amorphous InGaZnO4 (cooled at 3 K/ps), O atom (bonded to 4 In; 3.84 Å from the defect) at interstitial H (charge +1; as a hydroxyl; nearest metals In at 2.6 Å, Zn at 2.6 Å, In at 2.6 Å, Ga at 2.7 Å and Zn at 2.9 Å) by DFT (r2SCAN) (remark: such values missed their lab check; a learned potential made the glass; includes a lasting rearrangement of the glass) => nuclear quadrupole coupling constant C_Q of ¹⁷O 1.46 MHz, quadrupolar asymmetry parameter ηQ 0.35